First-principles data

DD-r2SCANH with spin-orbit coupling gives BiGaO3 in No. 62 a calculated band gap of 3.7 eV.